Computed values

gadolinium-doped Hf<sub>0.5</sub>Zr<sub>0.5</sub>O<sub>2</sub> in the polar Pca2_1 phase, Gd on 6.25% of cation sites with compensating V_O on 1.56% of O sites, on a (111) polar-phase template at -3% epitaxial strain, in its own energetically favored orientation, one Hf<sub>15</sub>Zr<sub>15</sub>Gd<sub>2</sub>O<sub>63</sub> quasirandom configuration
functional: r²SCAN+rVV10
effective coordination number of oxygen: 3.4
mean bond distance of O to its bonded neighbours: 2.119 Å

(0001)-oriented β-Si<sub>3</sub>N<sub>4</sub> with surface concentrations of 6.0 × 10¹⁴ NH<sub>2</sub>/cm² and 6.0 × 10¹⁴ NH/cm², O atom (in C8H10O2Ru; bonded to C; one of 2 alike) of the adsorbed product of the step Ru(dmbd)(CO)3 → Ru(dmbd)(CO)2* + CO (dmbd = 2,3-dimethylbutadiene), at a coverage of 0.67/nm²
functional: HSE06 ΔSCF on r²SCAN+rVV10 geometries
remark: its lab check passed, but had no case like this; the product may have lower forms
oxygen 1s ionisation energy referred to the adsorbate-free surface's vacuum level after calibration against a single measured line: 536.62 eV

gas-phase reaction AlHBr2 → AlBr + HBr
functional: transition-state theory on r²SCAN-D4//PBE0-D3(BJ) with Lindemann falloff
remark: the same calculation in ωB97M-V missed its lab check on main-group rates
log10 of the rate coefficient in s⁻¹ at 300 °C with N<sub>2</sub> as bath gas at 100 Pa: -10.9

(Mg, Hf)-codoped wurtzite AlN (12.5% and 12.5% of cation sites, respectively) with consecutive basal planes filled in turn by the dopants, fully relaxed Al<sub>36</sub>Mg<sub>6</sub>Hf<sub>6</sub>N<sub>48</sub> supercell, single-domain
functional: DFT-PBEsol
remark: the same calculation in r2SCAN+rVV10 missed its lab check
33 component of the piezoelectric strain tensor d: 6.8 pm/V
31 component of the piezoelectric strain tensor d: -2.9 pm/V
15 component of the piezoelectric strain tensor d: -5.9 pm/V
effective piezoelectric coefficient d33,f of a clamped film along c: 4.67 pm/V

a-InGaZnO<sub>4</sub> at a low density of 5.53 g/cm³, O atom (bonded to 3 In and 1 Zn; 3.76 Å from the defect) at an O vacancy holding one H (charge -1; as H on metal; the missing O was bonded to 3 In and 1 Zn; nearest metals In at 1.7 Å, Zn at 2.0 Å, In at 2.5 Å, In at 2.7 Å and In at 2.8 Å)
functional: LAK on r²SCAN geometries
remark: such values missed their lab check; a learned potential made the glass; it may ionize in a larger cell; metals trap two of the electrons, and in HSE06 such forms are almost never as stable as charge +1
¹⁷O C_Q: -2.13 MHz

bare Cu(111), C atom (bonded to 2 O and C) of intact adsorbed tBuCOOH, coverage 1.14 per nm²
functional: r²SCAN+rVV10
minimum bond distance r<sub>min</sub>(C–O): 1.23 Å
longest C–O bond: 1.32 Å
r(C-C): 1.51 Å
height above the topmost non-hydrogen atom of the adsorbate-free surface: 3.0 Å

elementary step Mo(NH<sub>2</sub>)F<sub>3</sub>* → Mo(NH<sub>2</sub>)F<sub>2</sub>* + F* on β-Mo<sub>2</sub>N(001) (Mo/N termination)
functional: harmonic transition-state theory on r²SCAN+rVV10//rev-vdW-DF2
remark: the same calculation in rev-vdW-DF2 missed its lab check on barriers; may include the slab's own magnetism; an earlier saddle may be higher
log10 of the forward rate constant in s⁻¹ at 200 °C: 1.1
log10 of the forward rate constant in s⁻¹ at 300 °C: 3.2
log10 of the forward rate constant in s⁻¹ at 400 °C: 4.7

isolated neutral Mo–Os diatomic system, lowest electronic state found, interaction energy divided by the bare nuclear Coulomb repulsion
functional: scalar-relativistic r²SCAN
remark: not checked against measurements; lacks spin-orbit coupling, which matters here
screening function at an interatomic distance of 1.1 Å: 0.00323
screening function at an interatomic distance of 1.2 Å: 0.00209
screening function at an interatomic distance of 1.3 Å: 0.00130
screening function at an interatomic distance of 1.4 Å: 0.000764
screening function at an interatomic distance of 1.5 Å: 0.000405
screening function at an interatomic distance of 1.6 Å: 0.000170

Zn substituting for Al at the Σ5 (210)[001] symmetric tilt grain boundary in L12 Al3Sc, 2.68 solute atoms per nm²
functional: DFT-r2SCAN
d<sub>min</sub>(Zn-Al): 2.48 Å
d<sub>min</sub>(Zn-Sc): 2.84 Å
increase in normal expansion over the pure, solute-free grain boundary: -0.11 Å

In-Ga-Zn oxide (amorphous, 5:1:6 metal atomic ratio), In atom (with a share of the trapped electrons; neighbours O at 2.08, 2.12 and 2.17 Å; nearest metal Zn at 2.58 Å; 1.5 Å from the defect) at an O vacancy (charge 0; the missing O was bonded to 1 In and 3 Zn; nearest metals In at 1.5 Å, Zn at 1.8 Å, Zn at 1.9 Å, Zn at 2.6 Å and Zn at 3.0 Å)
functional: LAK on r²SCAN geometries
remark: such values missed their lab check, which had only other elements; a learned potential made the glass
¹¹⁵In NQCC (C_Q): -238 MHz
EFG tensor asymmetry: 0.61

4H-SiC (P63mc), N on C's site next to a vacancy of Si, in its lowest form at each charge
functional: DD-r²SCAN
remark: not checked against measurements
lowest of the three principal elastic dipole components, charge -2, Fermi level pinned to the VBM (positive = lattice dilation): -4.6 eV
intermediate principal value of the force dipole tensor (elastic dipole, positive for dilation of the crystal) in the -2 charge state, E<sub>F</sub> at the valence band top: 2.7 eV
largest elastic dipole eigenvalue at charge -2, Fermi energy at the valence-band maximum (positive if the lattice expands): 6.8 eV

clean (110) facet of Mo, reaction C2H5S* + H2 → C2H6S + H* at a full inhibitor layer of diethyl sulfide (bound by Et2S → C2H5S* + C2H5*; 2.6 per nm²), lateral cell area: 1.54 nm²
functional: optB88-vdW//r²SCAN+rVV10
remark: r2SCAN+rVV10 missed its lab check on layers' densities and losses; the reference surface relaxed to a lower form
energy of the adsorbed products relative to the separated reactants: 0.38 eV
net reaction energy with reactants and products at infinite separation: 1.83 eV
byproduct desorption energy, E<sub>des</sub>: 1.45 eV

amorphous SiO2 with 4.1 OH per nm², surface O atom (bonded to Si; accepting an H bond from N, accepting an H bond from O; 0.4 Å below the adsorbate-free surface's top heavy atom) beside reacted Al(NMe2)3 (turned into C6H20AlN3 (with H2 from the slab, on O)), coverage 0.69 per nm²
functional: PBEsol ΔSCF on r²SCAN+rVV10 geometries
remark: its lab check passed, but had no case like this; one small patch, and a learned potential made the glass; the surface is metastable, as it has a lower form; other products may be lower
oxygen 1s ionisation energy referred to the adsorbate-free surface's vacuum level after calibration against a single measured line: 535.78 eV
O 1s BE shift from the substrate signal: -2.38 eV

bare GaN(10-10), etch step *GaCl + Cl2(g) → *GaCl-Cl + Cl (on 1 N) (Cl2 splitting its Cl-Cl bond; once the site has reacted with 1 Cl2), 0.99 nm² cell
functional: r²SCAN+rVV10
ΔZPE_ads (before reaction): 0.02 eV

zinc-blende AlP (F-43m), interstitial Mg
functional: DFT-r2SCAN
Bader charge on Mg for defect charge state q = +2: 1.64 e

I adsorbed on the Ni/Si-terminated NiSi(111) surface with 2.6 preadsorbed Si atoms per nm², simulation cell of 1.16 nm² in the surface plane
functional: optB88-vdW//rev-vdW-DF2
remark: the same calculation in rev-vdW-DF2 missed its lab check on clean surfaces
chemisorption or physisorption energy (negative if bound): -2.49 eV
adsorption energy relative to that on the clean surface (positive = destabilized): 0.31 eV